Calculated properties

| formula | case | method | remark | difference in outward supercell dipole between the transition state and the starting surface (TS minus surface) [e Å] |
|---|---|---|---|---|
| amorphous SiO₂ with a surface OH density of 4.1 nm⁻² | etch step (*O)Si(OH)3 + H2O(g) + H2O(g) → *OH + H2O(g) + Si(OH)4(g) (H2O breaking the last Si-O back bond, with a second H2O as the proton's relay; once the site has reacted with 2 H2O), Si site with initial Si-O bond lengths of 1.62, 1.63, 1.63 and 1.63 Å, cleavage of the 1.63 Å bond, 1.45 nm² surface cell | r²SCAN+rVV10 | one patch of a glass that a learned potential made; one site of one small amorphous model; the saddle may be that of another motion; the surface is metastable, as it has a lower form | -0.13 |